MgZnSe2 (P3m1), (11-20) surface, 10.2 Å film by DFT-PBE => ionization energy 5.94 eV
La1 Ni2 Si1(11-20) surface (R-3m), 6.0 Å thick by DFT-PBEsol => density of states within about 0.2 eV of the Fermi level 1.016 states/eV per atom
IrTe2 (P-3m1), (10-10) surface, 10.2 Å film by DFT-PBE => density of states within about 0.2 eV of the Fermi level 0.523 states/eV per atom
B2 Fe1 Ni1(010) surface (Amm2), 8.8 Å thick by DFT-PBE => mean distance to the nearest neighbour 1.934 Å, distance between the film's outermost nuclei 7.218 Å, shortest distance between two atoms 1.734 Å
ordered Al0.25Ga0.75P (P-43m) by DFT-PBEsol => energy of formation -0.45 eV/atom
C1 Ge1 Si2(100) surface (Pmn2_1), 8.5 Å thick by DFT-PBEsol => mean distance to the nearest neighbour 1.991 Å, distance between the film's outermost nuclei 8.091 Å, shortest distance between two atoms 1.800 Å
10H-PbI2 (P3m1), 2D sheet, 3L by PBE+D3(BJ) => electron affinity 3.83 eV
Cd1 H6 Si1 (R-3), Al(Si) defect, substituted fraction x = 1/4 by PET-OMat-S (machine-learned potential) => substitution energy 0.33 eV
Cd2Zn3S4Se (R3m), (11-20) surface, 4.0 Å film by DFT-PBEsol => surface energy 0.35 J/m2
Bi1 Nb2 O10 Ta1 (Amm2), Sn(Nb) defect (site 1 of 2), substituted fraction x = 1/4 by DFT-PBE => net spin moment of the cell 0.996 μB, largest spin moment on one atom 0.157 μB
CdI2-type HfS2, 2D sheet, 4L by PBE+D3(BJ) => mean electron mass 0.44 m_e
CdZn2S3 (I-4m2), As substituting for S (next to 2 Cd and 2 Zn), 1 in 15 by PBE0 => calculated gap between filled and empty levels 1.773 eV, net spin moment of the cell 1 μB, largest spin moment on one atom 0.267 μB
NaLiTiMoO6 (R3) by PET-MAD-S 1.6+D3(BJ) (machine-learned potential) => elastic constant C44 21.46 GPa, highest zone-centre vibration of the computed cell 894.1 cm⁻¹, energy of mixing from Li2TiMoO6 and Na2TiMoO6 in the R3 structure 19.02 meV/atom
Si2 Ti1(010) surface (Immm), 5.1 Å thick by DFT-PBEsol (remark: doubtful: it includes the strain energy of another functional's geometry) => surface energy 2.09 J/m2
C1 Ta1 V1 (P-3m1), Zr(V) defect, substituted fraction x = 1/8 by DFT (r2SCAN) => substitution energy 0.32 eV
Bi1 Sb2 Sc1 Te6, 2D sheet by DFT-PBEsol (remark: doubtful) => electron affinity 4.55 eV
PbCdTe2 (R-3m), (11-20) surface, 8.8 Å film by PET-OMat-S (machine-learned potential) => surface energy 0.11 J/m2
ordered GeS0.5Se0.5 (Pmc2_1), 2D sheet, 3L by rVV10 (remark: doubtful) => electron affinity 3.58 eV
Ga5Al3Se8 (P3m1), Sn substituting for Al (site 3 of 3), 1 in 9 by PET-OMat-S (machine-learned potential) (remark: doubtful: it includes the strain energy of another functional's geometry) => substitution energy 1.48 eV
Co1 Ni1 Si4 (R-3m), Zn(Si) defect (10-fold site), substituted fraction x = 1/16 by DFT (LDA) (remark: doubtful: it includes the strain energy of another functional's geometry) => substitution energy 1.05 eV
Ta8BC3 (P422) by DFT-PBEsol => volume 12.9 Å³/atom
Al1 F9 Ga2 (P-3m1) by DFT-PBEsol => shear modulus (Hill average) 63.66 GPa, Young's modulus (Hill average) 162.9 GPa, highest zone-centre vibration of the computed cell 720.0 cm⁻¹, Poisson's ratio (Hill average) 0.280, longitudinal speed of sound in a polycrystal 7.583 km/s, transverse speed of sound in a polycrystal 4.193 km/s
FeCoPtNi (Pmmm) by PET-OMat-S (machine-learned potential) => shear modulus (Hill average) 96.27 GPa, Young's modulus (Hill average) 244.8 GPa
WRuO4 (P-421m), (100) surface, 4.8 Å film by DFT-PBE => electron affinity 4.92 eV